First-principles data

Formula & Space group & Case & Method & Result \\
\hline
BiSb3Se2Te4 & R3m & +1% biaxial strain in the (0001) plane & PBE+D3(BJ) & volume 30.4 Å^3/atom \\
GaBSb2 & C2/m & - & DFT-LDA & density of electronic states g(E) within roughly 0.2 eV on either side of the Fermi level 0.398 states/eV per atom \\